DFT results

AlIr3Sr2 in P6_3/mmc, No. 194 was studied in r²SCAN, where its net moment equals 0.00 μB per atom.